DFT results

compound & symmetry & case & theory & remark & result & measured \\
\hline
orthorhombic PtCoSi₂ & Pmc2₁ & (010) surface plane, 17.7 Å film & PBEsol & - & surface energy 2.4 J/m2 & - \\
gallium(III) antimonide & - & thin film exposing the (110) face, about 9 Å thick & LDA & - & electron affinity 4.3 eV & - \\
In2Au3Sb5 & R3m & - & PET-OMat-S (machine-learned potential) & - & formation energy 0.0 eV/atom & - \\
ZnO & - & (100) film, about 11 Å thick, with Mg for the outermost Zn & LDA & - & theoretical band gap 1.4 eV & - \\
BaHCl & - & (100) film, about 9 Å thick, with Sr for the outermost Ba & PBE0@PBE & - & electron affinity 0.8 eV & - \\
dhcp cobalt metal & - & (0001) surface plane, 13.9 Å film & LDA & - & net magnetic moment 1.6 μB/atom & - \\
tetragonal ordered In₀.₂₅Ga₀.₂₅Al₀.₅N & I4̄ & (100) surface plane, 11.5 Å film & LDA & - & electron affinity 4.5 eV & - \\
monoclinic Cd₂MgC₃N₆ & C2/m & (010) surface plane, 5.2 Å film & HSE06@PBE & - & electron affinity 2.4 eV & - \\
tetragonal PbCsBr₂Cl & P4/mmm & - & r2SCAN+D3(BJ) & - & theoretical band gap 1.7 eV & PbCsBr2Cl (phase not stated): band gap = 2.57 eV (polycrystal) \\
Zr2MoRh3 & R-3m & Hf substituting for Zr, under -1.5% of biaxial strain in the (0001) plane ({111} on the underlying cubic axes), 1 in 8 & PET-OMat-S (machine-learned potential) & - & substitution energy 0.0 eV & - \\
trigonal In₆P₃SbAs₂ & P31m & - & optB86b-vdW & doubtful: it includes the strain energy of another functional's geometry & energy of mixing from In2PAs and In2PSb in the P3m1 structure -0.991 meV/atom & - \\
rutile-type magnesium difluoride & - & (100) surface plane, 9.4 Å film & PBE & - & surface energy 0.7 J/m2 & - \\
GaAlSb2 & R3m & (11-20) surface, 6.5 Å film & PBE & - & theoretical band gap 0.0 eV & - \\
monoclinic PdPtSe₄ & P2₁/c & (001) surface plane, 8.9 Å film & PBE & doubtful: it includes the strain energy of another functional's geometry & surface energy 0.5 J/m2 & - \\
WC-type niobium mononitride & P6̄m2 & (112̄0) surface plane, 8.9 Å film & RPBE & - & work function 3.9 eV & NbN (phase not stated): work function = 3.92 eV \\
monoclinic ordered CdSe₀.₂₅S₀.₅Te₀.₂₅ & Pm & - & mBJ & - & mean electron effective mass 0.20 m_e & - \\